Computed values

According to HSE06 on r²SCAN+rVV10 geometries, an unsupported monoclinic θ-Al₂O₃(001) film (C2/m, 6 cation layers) (indexed on a 11.8 × 2.9 × 5.6 Å cell, bare) (remark: not checked against measurements; it may have no barrier to the lower form; only metastable; the k-mesh can miss a band edge) has an ionisation energy (mean of both faces) of 7.59 eV, an electron affinity (mean of both faces) of 3.32 eV and a theoretical band gap (counting any surface states) of 4.27 eV.
According to r²SCAN+rVV10, an unsupported (-111) nanosheet comprising 5 cationic layers of m-Hf₀.₅Zr₀.₅O₂ (P21/c) (Hf and Zr in alternate planes, with 3 H2O taken up on each face per 44 Å² cell) (remark: the same calculation in HSE06 missed its lab check; sensitive to the arrangement of H; the k-mesh can miss a band edge) has an ionisation energy (from the bulk band edge, mean of both faces) of 6.14 eV.
At the one-shot HSE06 on r²SCAN+rVV10 orbitals and geometries level, a free-standing (110) film of 5 cation layers cut from cubic (Fm-3m) HfO2 (bare, held to its symmetry) (remark: this method missed its lab check; keeps its phase only while its symmetry is held; the k-mesh can miss a band edge) shows an ionisation energy (from the bulk band edge, mean of both faces) of 6.30 eV.
At the one-shot HSE06 on r²SCAN+rVV10 orbitals and geometries level, a free-standing (100) film of 4 cation layers cut from body-centred tetragonal (P42/mnm) GaN (indexed on a 5.5 × 5.5 × 3.2 Å cell, bare) (remark: this method missed its lab check; the k-mesh can miss a band edge) shows an ionisation energy (from the bulk band edge, mean of both faces) of 6.46 eV.
At the r²SCAN+rVV10 level, a free-standing (101) film of 5 cation layers cut from tetragonal (P42/nmc) ZrO2 (indexed on a 3.6 × 3.6 × 5.2 Å cell, with 1 NH3 taken up on each face per 45 Å² cell) (remark: not checked against measurements; sensitive to the arrangement of H; the k-mesh can miss a band edge) shows an ionisation energy (mean of both faces) of 5.72 eV, an electron affinity (mean of both faces) of 1.41 eV and a theoretical band gap (counting any surface states) of 4.32 eV.
At the HSE06 on r²SCAN+rVV10 geometries level, a freestanding (210)-oriented film of rocksalt MgO (Fm-3m, 11 cation layers thick) (bare) (remark: this method missed its lab check; the k-mesh can miss a band edge) shows an ionisation energy (from the bulk band edge, mean of both faces) of 6.26 eV.
According to r²SCAN+rVV10, an isolated slab of 6 cation layers cleaved from bulk rutile SnO₂ (P42/mnm) along the (101) plane (with 1 × (3 O replaced by 2 N) on each face per 27 Å² cell) (remark: the same calculation in HSE06 missed its lab check; the k-mesh can miss a band edge) has an ionisation energy (from the bulk band edge, mean of both faces) of 7.14 eV.
According to one-shot HSE06 on r²SCAN+rVV10 orbitals and geometries, a freestanding anatase (I41/amd) TiO₂ (110) slab with 12 cation layers (with 1 H2O taken up on each face per 25 Å² cell) (remark: this method missed its lab check; sensitive to the arrangement of H; the k-mesh can miss a band edge) has an ionisation energy (from the bulk band edge, mean of both faces) of 8.57 eV.